Simulation summary

According to vdW-DF, a substitutional Cl impurity at the Te site (next to 1 As and 2 Sb) in AsSbTe3 [Pnma, #62] (on 1 of 24 sublattice sites) (remark: doubtful: it includes the strain energy of another functional's geometry) has a ΔE_sub of -0.93 eV. According to PBEsol, a neutral Zn monovacancy in B2CrO6Zn [R-3, #148] (40 atoms/cell) has a DOS within ~0.4 eV of E_F of 0.282 states/eV per atom, a spin polarisation near the Fermi level of 99.95 %, a total magnetic moment per cell of 6 Bohr magnetons and a maximum atom-resolved spin moment of 1.787 Bohr magnetons. According to optB86b-vdW, a (110) film of TiRu2Ge (about 8 Å thick, with Pb for the outermost Ge) has a work function of 4.26 eV. At the rev-vdW-DF2 level, the (010) surface of Mo2NbW4 [Fmm2, #42] (8.9 Å thick film) shows a work function of 4.89 eV. At the PBEsol level, a substitutional Cd impurity at the Mn site (site 1 of 2) in CoMn2O6Ti [R3, #146] (on 1 of 8 sublattice sites) shows a ΔE_sub of 2.08 eV. According to rSCAN, CaO4W [C2/c, #15] has a calculated largest gap near E_F of 4.582 eV and a calculated ε(lowest unoccupied) − ε(highest occupied) of 4.582 eV. According to r²SCAN, the (110) surface of Hf4MnRh3 [P4/mmm, #123] (6.8 Å thick film) has a DOS within ~0.2 eV of E_F of 0.612 states/eV per atom, a spin polarisation near the Fermi level of -17.40 % and a maximum atom-resolved spin moment of 3.590 Bohr magnetons. At the TM level, a neutral C interstitial in YScB4 [P6/mmm] (24-atom cell, from the pure elements) (remark: doubtful: it includes the strain energy of another functional's geometry) shows an E_f of 2.21 eV.